Q: What does r²SCAN+rVV10 give for bare m-HfO2(001) + 5.7 HBr(ads)/nm² in a rearranged geometry (1.05 nm² cell) (remark: a rebuilt layer, which a real surface needn't reach)?
A: The shift of the vacuum level from the unmodified surface (against the potential deep in the slab) is 0.06 eV.

Q: What does one-shot HSE06 on r²SCAN+rVV10 orbitals and geometries give for an isolated slab with 6 metal-atom layers built from bulk antipolar Pbca Hf0.5Zr0.5O2 in the (010) orientation (indexed on a 10.0 × 5.2 × 5.1 Å cell, Hf and Zr in alternate planes, with 2 H2O taken up on each face per 51 Å² cell) (remark: not checked against measurements)?
A: The energy relative to the bulk monoclinic (P21/c) phase and free H2O at 0 K is 158.9 meV per cation and the energy of the crystal that it was cut from relative to the bulk monoclinic (P21/c) phase is 54.8 meV per cation.

Q: What does DFT (r2SCAN) give for the W-N pair (W on Cu's site and interstitial N) in Cu in Fm-3m (108-site supercell, 1.86 Å apart, sharing 4 host neighbours, N beside 5 Cu) (remark: not checked against measurements)?
A: The binding energy (positive if they attract) is 1.356 eV.

Task: estimate the DFT (r2SCAN) result for an H atom (neighbours Ga at 1.63 Å (which has 3 O), Zn at 2.02 Å (4 O), In at 2.19 Å (5 O); nearest O at 2.54 and 2.63 Å) at an O vacancy holding one H (charge 0; as H on metal; the missing O was bonded to 2 In, 1 Ga and 1 Zn; nearest metals Ga at 1.8 Å, Zn at 1.8 Å, In at 2.3 Å, In at 3.5 Å and In at 3.6 Å) in amorphous InGaZnO4 cooled from the melt at 270 K/ps (remark: a learned potential made the glass; this form is never the stable one in HSE06).
Answer: net s spin on the atom (in its PAW sphere) 0.002 electrons

Task: estimate the ωB97M-V//ωB97X-D3(BJ) result for formation of the F⁺ fragment ion from gaseous SO2F2⁺ by neutral loss of SO2F (remark: not checked against measurements).
Answer: dissociation energy at 0 K 9.08 eV

Q: What does r²SCAN on r²SCAN+rVV10 geometries give for the adsorbed product of the step Si-H* + AlCl3 → Si-AlCl2* + HCl on hydrogen-passivated Si(100)-2×1 surface with a single H on every dimer atom (coverage 0.85 per nm²) (remark: the product may have lower forms)?
A: The shift of the vacuum level by the adsorbate (relative to the adsorbate-free surface) is 0.36 eV.

Q: What does PBEsol ΔSCF on r²SCAN+rVV10 geometries give for a surface Ti atom (bonded to 5 N, and to O of the adsorbate; 0.2 Å above the adsorbate-free surface's top heavy atom; one of 2 alike) beside reacted H2O2 (split into 2 × OH (on Ti)) on clean (100) surface of TiN (coverage 0.86 per nm²) (remark: its lab check passed, but had no case like this; its calibration, in a metal, may not carry over; other products may be lower)?
A: The core-level Ti 2p3/2 binding energy (from the Fermi level, calibrated to one measured line) is 455.47 eV.

Task: estimate the HSE06-D3(BJ)//r²SCAN+rVV10 with a CCSD(T) cluster correction result for the etch step (*O)3Si(CH3) + HF(g) → (*O)2SiF(CH3) + *OH (HF breaking the Si-O back bond) on amorphous SiO2 with a surface Si-CH3 density of 4.1 nm⁻² (at the Si that starts bonded to O at 1.61, O at 1.64, O at 1.66 and C at 1.84 Å, whose 1.66 Å bond breaks, 1.45 nm² cell) (remark: not checked against measurements; one patch of a glass that a learned potential made; one site of one small amorphous model).
Answer: adsorption energy before reaction (negative if bound) -0.37 eV

Task: estimate the r²SCAN with spin–orbit coupling result for φ-In2Ag (remark: not checked against measurements).
Answer: Fermi surface area summed over both spins 31.6 Å⁻², mean Fermi velocity 13.0 ×10⁵ m/s and density of states at the Fermi level 0.373 states/(eV atom)

Q: What does DFT (LDA) give for monoclinic (P21/c) HfO2 with Nb on 12.5% of the cation sites and N on 6.25% of the anion sites (stress-free, one quasi-random Hf28Nb4O60N4 cell) (remark: not checked against measurements)?
A: The mean optical permittivity is 5.50.

Task: estimate the optB88-vdW//rev-vdW-DF2 result for the reaction CH3C(CH)N* → CH3C(C)N* + H* on Mo(321) (remark: not checked against measurements).
Answer: reaction energy (each species adsorbed separately) -0.19 eV

Q: What does CCSD(T)//ωB97X-D3(BJ) give for the gas-phase dissociation Al(nBu)Cl2 → Al(nBu)Cl + Cl (remark: not checked against measurements)?
A: The bond dissociation energy at 0 K is 5.13 eV.

Q: What does r²SCAN ΔSCF on HSE06 geometries give for an O atom (bonded to 2 Al at 1.92 to 1.96 Å and 2 Hf at 2.03 to 2.75 Å; 0.1 Å into the orthorhombic HfO2 from the interface) in a stack of orthorhombic HfO2(100) on amorphous Al2O3 (remark: atoms' shifts narrowly missed their lab check; one small model of the interface)?
A: The core-level O 1s binding-energy shift (relative to the mean line inside the orthorhombic HfO2) is 0.13 eV.

Task: estimate the RPBE//rev-vdW-DF2 result for the surface step CCCHO* + O* → CCCO* + OH* on the (211) face of rhodium.
Answer: activation barrier from the separately adsorbed reactants 1.31 eV

Task: estimate the r²SCAN+rVV10 result for bis(cyclopentadienyl)dimethylhafnium adsorbed on AlN(0001), with NH2 on three in four of the top Al atoms and NH3 on the rest (1.00 nm² cell) (remark: the polar slab has an unscreened field).
Answer: shortest distance from the molecule's H to the surface's N 2.58 Å and net Bader charge of the adsorbed molecule -0.02 e

Q: What does r²SCAN+rVV10 give for polar orthorhombic (Pca21) HfO2 with Al on 6.25% of the cation sites and compensating vacancies on 1.56% of the O sites ((001) film at +1% biaxial strain, one quasi-random Hf30Al2O63 cell)?
A: The mean Bader charge of Al is 2.59 e, the mean Bader charge of Hf is 2.73 e and the mean Bader charge of O is -1.38 e.

Q: What does rev-vdW-DF2 give for Ru(Me-amd)(CO) adsorbed on Ru(10-11) (Me-amd: N,N'-dimethylacetamidinate) (remark: close to its periodic image, so may depend on the cell's size)?
A: The C-C bond length within the adsorbate is 1.51 Å, the Ru-C bond length within the adsorbate is 1.96 Å and the C-O bond length within the adsorbate is 1.24 Å.

Q: What does r²SCAN + a Boltzmann size-effect model give for 4H-Ag ((0001) top surface, current along [11-20], single crystal with fully diffuse surfaces) (remark: not checked against measurements)?
A: The square-wire resistivity at 295 K (5 nm wide) is 13.4 μΩ cm, the square-wire resistivity at 295 K (10 nm wide) is 8.03 μΩ cm and the square-wire resistivity at 295 K (20 nm wide) is 5.19 μΩ cm.

Task: estimate the ωB97M-V//r²SCAN+rVV10 result for atomic Cl on the unpassivated (001) facet of m-WO3 (coverage 0.92 per nm²) (remark: not checked against measurements).
Answer: adsorption energy (negative if bound) -0.35 eV and adsorption energy (against half a free Cl2 molecule) 0.90 eV

Task: estimate the DFT-PBEsol result for Al2O3 in R-3c (corundum-type structure, in tension along [10-11], other stresses relaxed).
Answer: true tensile stress (at 1% tensile strain) 3.77 GPa, true tensile stress (at 2.5% tensile strain) 9.10 GPa, true tensile stress (at 5% tensile strain) 16.8 GPa, true tensile stress (at 7.5% tensile strain) 23.0 GPa, true tensile stress (at 10% tensile strain) 27.5 GPa and true tensile stress (at 12.5% tensile strain) 30.4 GPa

Task: estimate the r²SCAN on HSE06 geometries result for Na on the Ga site (NaGa) in GaN (charge +1, spin 3/2, about C3v symmetry, nucleus: Ga with 4 N at 1.92 to 1.96 Å, 1.96 Å from the atom with the most spin, mean of 3 alike).
Answer: quadrupole coupling eQVzz/h of ⁶⁹Ga 13.2 MHz and net spin on the atom (in its Voronoi cell) -0.005 electrons

Task: estimate the hybrid DFT (HSE06) result for Cu on Zr's site in monoclinic ZrO2 in P21/c (charge -2, spin 1/2, about C1 symmetry, nucleus: O with 1 Cu at 1.96 Å and 3 Zr at 2.13 to 2.25 Å, 1.96 Å from the atom with the most spin).
Answer: net p spin on the atom (in its PAW sphere) 0.038 electrons

Task: estimate the ωB97X-D3(BJ) result for gaseous Ni(CO)2(NCMe) (name: (acetonitrile)dicarbonylnickel).
Answer: zero-point energy 1.718 eV

Q: What does HSE06 on r²SCAN geometries give for a Zn atom (bonded to 4 O; 3.54 Å from the defect) at an O vacancy holding two H (charge +2; as one H on metal and a hydroxyl; the missing O was bonded to 1 In and 3 Zn; nearest metals Zn at 1.9 Å, Zn at 1.9 Å, In at 2.4 Å, Zn at 2.5 Å and Zn at 3.0 Å) in amorphous InZnO_x (In/Zn = 1/3) (remark: such values missed their lab check; a learned potential made the glass)?
A: The quadrupole coupling C_Q of ⁶⁷Zn is -20.9 MHz.